Computed values

Ba₄YMn₃O₁₂ (R3̄m) by r2SCAN -> calculated VBM–CBM gap 0.0 eV
α-PbO2-type germanium(IV) oxide, Cl_O defect, under the most favorable growth conditions for the defect by r2SCAN with HSE06 band edges -> defect formation enthalpy with the Fermi energy at midgap 2.84 eV
In(SeO3)(OH) (P-1), Zr on In's site, site 2i at 0.31 0.69 0.49 by HSE06 -> charge-state transition level (1+/1-) referenced to the VBM 4.09 eV, charge-state transition level (1+/1-) under the CBM 1.07 eV
Sc₄AgGaAl₂(0001) surface (R3̄m), a half-occupied layer of Ag termination above Sc by r2SCAN -> outward relaxation of surface Ag atoms relative to the slab center -0.43 Å
MgMo₃S₄ (P1̄) by r2SCAN -> calculated lowest direct bandgap 1.44 eV
ZnSc2Se4 (Fd-3m), (111) surface, ending in half a plane of Sc over Zn, from the bulk band edges by r2SCAN -> electron affinity 4.1 eV
Ba₂NbWN₅(010) surface (Cmc2₁), a half-occupied layer of N termination above N and W by r2SCAN -> ESS − EV (filled surface states) 0.17 eV, unoccupied surface-state position below the conduction band edge 0.16 eV, isotropic part of the surface stress tensor (positive for tension) 0.4 N/m
Bi₂Si₂O₇ (C2/m), Sn_Bi defect by r2SCAN with HSE06 band edges -> charge-state transition level (1+/1-) referenced to the VBM 2.28 eV, charge-state transition level (1+/1-) under the CBM 1.21 eV
YPTeS₃ (P1̄) by HSE06 -> calculated Eg (1L) 2.25 eV
Ni3Ge (I4/mmm), (001) surface, ending in 2 Ni over NiGe by r2SCAN -> work function φ 4.9 eV
Cu₂ZnSiTeS₃ (Cm), Ni_Zn defect by r2SCAN with HSE06 band edges (remark: further charges may be stable) -> number of unpaired electrons in the 0 charge state 2, number of unpaired electrons in the -1 charge state 1
La₃CuGeS₇ (P6₃), Mg_Cu defect by r2SCAN with HSE06 band edges -> charge-state transition level (1+/1-) referenced to the VBM 2.42 eV, charge-state transition level (1+/1-) under the CBM 0.28 eV